Computed values

At the DFT (LDA) level, tetragonal InSc₂AlN₄ in P4̄m2 (ε_biax = +1.5% in the (001) plane) shows a CBM effective mass of 0.33 mₑ.